{"compound": "N vacancy close to the GaN(0001)/Al2O3 interface", "system": "depth 3.5 Å in GaN, interface 2 = N-polar (000-1) GaN meeting Al2O3, 4 Ga nearest neighbours", "method": "TASK", "remark": "one site in one model; not converged with the cell's size; the same calculation in HSE06 missed its lab check", "transition level above valence band of GaN (+3/+1) [eV]": 0.12}
{"compound": "a Ga dangling bond (backed by three N) with Si in place of the Ga near the interface of Al2SiO5 on GaN(0001)", "system": "0.8 Å into the GaN from interface 1, the Ga face, (0001), of GaN against Al2SiO5", "method": "TASK", "remark": "one site in one model; the same calculation in HSE06 missed its lab check", "transition level above valence band of GaN (+2/+1) [eV]": 1.49, "transition level above valence band of GaN (+1/0) [eV]": 2.47}
{"compound": "interstitial H near Si3N4-covered polar faces of GaN", "system": "0.2 Å into the amorphous Si3N4 from interface 2, the N face, (000-1), of GaN against Si3N4, bonded to 1 N at charge +1, bonded to 1 N at charge -1", "method": "r2SCAN meta-GGA", "remark": "one site in one model; the H stays a proton, with its electrons on the stack's own atoms; its depth differs with its charge; the same calculation in HSE06 missed its lab check", "transition level above valence band of GaN (+1/-1) [eV]": 2.25}
{"compound": "a Ga dangling bond (backed by three N) with added Cl near the interface of SiO2 on the polar faces of GaN", "system": "0.7 Å into the GaN from interface 1, the Ga face, (0001), of GaN against SiO2", "method": "HISS", "remark": "one site in one model; a lower structure may be missing; the passivant also bonds to other atoms; the passivant doesn't stay bonded at the defect; the defect moves or rebonds away from this site; the same calculation in HSE06 missed its lab check", "transition level above valence band of GaN (+2/0) [eV]": 0.52}
{"compound": "N vacancy near the interface of Al0.25Ga0.75N strained in-plane to the GaN(0001) lattice", "system": "6.0 Å from interface 1 into the Al0.25Ga0.75N facing the Ga-polar (0001) face of GaN, bonded to 1 Al plus 3 Ga", "method": "TASK", "remark": "one site in one model; the same calculation in HSE06 missed its lab check", "transition level above valence band of GaN (+3/+1) [eV]": 0.17, "transition level above valence band of GaN (+1/0) [eV]": 2.86, "transition level above valence band of GaN (0/-1) [eV]": 3.03}
{"compound": "N vacancy near the interface of Al0.5Ga0.5N strained in-plane to the GaN(0001) lattice", "system": "1.0 Å from interface 1 into the Al0.5Ga0.5N facing the Ga-polar (0001) face of GaN, bonded to 1 Al plus 3 Ga", "method": "HSE06 hybrid DFT", "remark": "one site in one model; one charge is only metastable; this method missed its lab check", "transition level above valence band of GaN (0/-1) [eV]": 3.31, "transition level below conduction band of GaN (0/-1) [eV]": -0.09, "transition level above valence band of Al0.5Ga0.5N (0/-1) [eV]": 3.64, "transition level below conduction band of Al0.5Ga0.5N (0/-1) [eV]": 0.51}